Computed values

According to r²SCAN+rVV10, a T-phase (P42/nmc) ZrO₂ (112) film with 8 layers of metal ions and vacuum on both sides (indexed in a 3.6 × 3.6 × 5.2 Å basis, double-sided NH₃ adsorption, 1 per side per 37 Å² cell) (remark: not checked against measurements; it may have no barrier to the lower form; sensitive to the arrangement of H; only metastable) has a mean bond length of NH2 bound to 1 cation (at the face with the higher vacuum level) of 2.09 Å, a mean Bader charge of NH2 bound to 1 cation (at the face with the higher vacuum level) of -0.59 e, a mean bond length of O bound to 3 cations (at the face with the higher vacuum level) of 2.11 Å, a mean Bader charge of O bound to 3 cations (at the face with the higher vacuum level) of -1.31 e, a mean bond length of OH bound to 1 cation (at the face with the higher vacuum level) of 1.94 Å and a mean Bader charge of OH bound to 1 cation (at the face with the higher vacuum level) of -0.65 e.